Computed values

- WC (space group P-6m2), Cl trapped at a vacancy of C, Cl next to 6 W and 8 C: DFT (r2SCAN) Cl vibrational energy ħω (lowest of three modes, frozen host lattice) 54 meV, intermediate ħω of the three localized Cl modes in a rigid host lattice 54 meV, highest of the three localised-mode energies of chlorine (frozen host) 56 meV